tetragonal AuCLa$_2$Mn (P4/mmm, No. 123) was studied in DFT (r2SCAN), where its states at the Fermi level equals 0.63 per eV per atom. Within DFT (r2SCAN), tetragonal Ca$_2$FeIr$_4$Si$_3$ (P-4m2, No. 115) is found to have a states at the Fermi level of 0.32 per eV per atom. Within DFT (r2SCAN), hexagonal Ga$_9$Rh$_2$Sr (P6/mmm, No. 191) is found to have a states at the Fermi level of 0.14 per eV per atom. Ba4ZnGa (P4/mmm) was studied in r2SCAN+rVV10, where its states at the Fermi level equals 0.63 per eV per atom. monoclinic Ga$_6$In$_2$Zn (P2/m, No. 10) was studied in DFT (r2SCAN), where its states at the Fermi level equals 0.36 per eV per atom. LaTe (P63/mmc) was studied in r2SCAN+rVV10, where its states at the Fermi level equals 0.63 per eV per atom. Within DFT (r2SCAN), tetragonal TiV$_4$W$_5$ (P4/mmm, No. 123) is found to have a states at the Fermi level of 1.01 per eV per atom. Ca2Pd7P4 (Pmn21) was studied in DFT (r2SCAN), where its states at the Fermi level equals 0.47 per eV per atom. Within DFT (r2SCAN), tetragonal AlPdSc$_2$ (P4/mmm, No. 123) is found to have a states at the Fermi level of 0.41 per eV per atom. Within DFT (r2SCAN), monoclinic MnPt$_8$Zn$_2$ (C2/m, No. 12) is found to have a states at the Fermi level of 0.63 per eV per atom. Within DFT (r2SCAN), Ni7Ir (Fm-3m) is found to have a states at the Fermi level of 1.27 per eV per atom. Within DFT (r2SCAN), orthorhombic Cu$_6$Sc$_5$Ti (Immm, No. 71) is found to have a states at the Fermi level of 0.66 per eV per atom. tetragonal MoNi$_{15}$Zn$_4$ (P4/mmm, No. 123) was studied in DFT (r2SCAN), where its states at the Fermi level equals 0.61 per eV per atom. Within r2SCAN+rVV10, monoclinic La$_3$SbTe$_2$ (C2/c, No. 15) is found to have a states at the Fermi level of 0.52 per eV per atom. cubic Ni$_8$RuS$_8$ (Fm-3m, No. 225) was studied in DFT (r2SCAN), where its states at the Fermi level equals 0.76 per eV per atom. EuAg (Pnma) was studied in DFT (r2SCAN), where its states at the Fermi level equals 0.71 per eV per atom. Within DFT (r2SCAN), rhombohedral Mo$_2$Nb$_2$V$_3$ (R-3m, No. 166) is found to have a states at the Fermi level of 0.92 per eV per atom. Within DFT (r2SCAN), La8CoZn2 (C2/m) is found to have a states at the Fermi level of 0.90 per eV per atom. MgRh3Zn4 (P4/mmm) was studied in DFT (r2SCAN), where its states at the Fermi level equals 0.25 per eV per atom. Within DFT (r2SCAN), tetragonal Au$_4$TiZr (P4/mmm, No. 123) is found to have a states at the Fermi level of 0.35 per eV per atom. tetragonal B$_2$CaCoNi (I-4m2, No. 119) was studied in DFT (r2SCAN), where its states at the Fermi level equals 0.33 per eV per atom. La4GeSb2Se (P2/m) was studied in r2SCAN+rVV10, where its states at the Fermi level equals 0.12 per eV per atom. Within DFT (r2SCAN), orthorhombic Au$_3$CaLa (Cmcm, No. 63) is found to have a states at the Fermi level of 0.66 per eV per atom. Within DFT (r2SCAN), tetragonal B$_{24}$Gd$_3$Pu (P4/mmm, No. 123) is found to have a states at the Fermi level of 0.17 per eV per atom. triclinic Ge$_{14}$P$_3$Si$_{15}$ (P1, No. 1) was studied in DFT (r2SCAN), where its states at the Fermi level equals 0.18 per eV per atom. Within DFT (r2SCAN), tetragonal As$_2$MgRu$_2$ (I4/mmm, No. 139) is found to have a states at the Fermi level of 0.32 per eV per atom. Within DFT (r2SCAN), orthorhombic InPt$_5$ (Cmmm, No. 65) is found to have a states at the Fermi level of 0.97 per eV per atom. monoclinic C$_3$Hf$_2$P$_3$Ta$_4$ (C2/c, No. 15) was studied in DFT (r2SCAN), where its states at the Fermi level equals 0.23 per eV per atom. Within r2SCAN+rVV10, La8Sb3Te4S (R-3m) is found to have a states at the Fermi level of 0.47 per eV per atom. TaTe2 (C2/m) was studied in r2SCAN+rVV10, where its states at the Fermi level equals 0.019 per eV per atom. Within DFT (r2SCAN), tetragonal Fe$_2$NiPd$_9$ (P4/mmm, No. 123) is found to have a states at the Fermi level of 0.77 per eV per atom. Within DFT (r2SCAN), TaRu3 (P-6m2) is found to have a states at the Fermi level of 0.95 per eV per atom.